the gas-phase reaction CoBr2 + NH3 → CoBr(NH2) + HBr; PBE0-D3(BJ) (remark: not checked against measurements); heat of reaction at 298 K (ΔH, negative if exothermic) 113.8 kJ/mol; reaction entropy change at 298 K, 1 bar 22 J/(mol K)
bare MgO(100), ligand transfer O* + Hhfac → O-H* + hfac*, which hands hfac to a top Mg atom (originally bonded to 5 O), 1.41 nm² cell; ωB97M-V//r²SCAN+rVV10 (remark: not checked against measurements); E(product) − E(separated reactants) -2.17 eV
InGaZnO4 (amorphous, low density, 4.75 g/cm³), O atom (bonded to 4 In; 2.82 Å from the defect) at an O vacancy holding one H (charge +1; as H on metal; the missing O was bonded to 3 In; nearest metals In at 2.2 Å, In at 2.2 Å, In at 3.0 Å, Zn at 3.2 Å and In at 3.7 Å); r2SCAN meta-GGA (remark: not checked against measurements; a learned potential made the glass; without the cell's charged background, about 0.2 eV higher per unit of positive charge; with the core hole its sign may differ); initial-state O 1s core-level shift (CLS) from the mean O binding energy in the defect-free film 0.41 eV; O 1s binding energy shift in the initial-state approximation, relative to the same atom without the defect 0.29 eV
diamond cubic Si (space group Fd-3m), S on Si's site next to interstitial O, charge +1, C1 symmetry, local vibrational mode: the 2nd highest of 2, mainly a stretch of Si-O; HSE06 at r²SCAN's lattice; harmonic frequency calculated in the 64-atom host supercell with one k-point 652 cm^-1
freestanding (11-20)-oriented film of wurtzite GaN (P63mc, 10 cation layers thick), HCl coverage of 1 per 29 Å² on each side; r²SCAN+rVV10 (remark: not checked against measurements); surface stress component parallel to the 5.19 Å lattice vector (positive = tensile) -1.01 N/m; surface stress perpendicular to the 5.19 Å cell edge (tensile positive) -1.47 N/m; shear surface stress abs(f12) (axis 1 along the 5.19 Å lattice vector) 0.00 N/m
bond scission of adsorbed SiHN(CH3)2 that gives N(CH3)2* and SiH* on the Si-terminated (111) surface of NiSi2; r²SCAN+rVV10//rev-vdW-DF2 (remark: not checked against measurements); ΔE_rxn (species adsorbed separately) 0.10 eV
beta-Si3N4, zinc interstitial (Zn_i), in the q = +2 charge state; r2SCAN meta-GGA (remark: rough, as an atom is too loosely held to be harmonic); Zn–N bond-stretching force constant (3 nearest N neighbours) 1.0 eV/Å²
OH-terminated α-cristobalite SiO2(101) with 4.9 single Si-OH groups per nm², band of the antisymmetric N-C stretch of CH3 bonded to N (mixed with the rock of CH3 bonded to C; rock of CH3 bonded to N; one mode per cell) at the reacting site after the step O-H* + Mo(NtBu)2(NMe2)2 → O-Mo(NtBu)2(NMe2)* + HNMe2, 1.6 nm² supercell; r²SCAN+rVV10 (remark: the product may have lower forms); average bond length for the stretching mode 1.453 Å; longitudinal Cartesian force constant between the bonded atoms 19.7 eV/Å²; participation of the named motion in the band 28 %
pseudomorphic Rh on Al(100), 2 monolayers; r²SCAN+rVV10; surface work function 5.15 eV; nearest-neighbour distance between first-layer atoms and substrate Al atoms 2.53 Å; magnitude of the Hirshfeld spin moment per top-layer atom 1.20 Bohr magnetons; surface-layer d-band centre with respect to the Fermi level -1.61 eV
CH2CHO on W(110); rev-vdW-DF2 (remark: this method missed its lab check); ΔE_form with CH4, H2O and H2 gases as the energy reference 0.56 eV
vacancy-compensated Sr-doped HfO2 in the antipolar Pbca structure, 3.12% Sr on cation sites, 1.56% V_O on O sites, coherent with the (001) plane of the polar phase at -3% biaxial strain, in its own most stable orientation, one SQS supercell (Hf31SrO63); DFT-LDA (remark: not checked against measurements); short lattice constant of the pseudocubic cell 4.833 Å; intermediate axis length of the pseudocubic unit cell 5.037 Å; pseudocubic long-axis length 5.237 Å
bare α-Al2O3(0001), reaction MoF6 → MoF5* + F* (dissociative adsorption), 1.37 nm² cell; HSE06-D3(BJ)//r²SCAN+rVV10 (remark: r2SCAN+rVV10 missed its lab check on barriers; a barrierless path may exist; a lower path may exist; the path was followed in a higher electronic state; the saddle covers only part of the step; the saddle may be that of another motion); ETS − E(separated reactants) -0.55 eV